DFT results

ruthenium tetraboride in Pmmn was studied in r²SCAN, where its ρ(300 K) for 8 nm × 8 nm wire (r2SCAN, SOC-corrected where applicable) equals 36.2 micro-ohm cm, its electron Drude lifetime τ_D at T = 300 K from r2SCAN, with spin–orbit correction if any equals 30.6 fs, its ρ_ph(77 K) from Ziman's formula (r2SCAN, with any SOC correction) equals 0.74 micro-ohm cm, its unscreened free-carrier plasma energy (r2SCAN meta-GGA, any SOC correction included) equals 2.57 eV, its phonon-limited TCR at 300 K (r2SCAN, including any SOC correction) equals 0.554 % per K and its ratio of the largest to the smallest principal resistivity equals 3.93.
Within r²SCAN, crocoite (lead chromate) is found to have a ΔH_f of -1.77 eV atom⁻¹. Experiment gives it a formation enthalpy of -899.6 kJ/mol (298 K).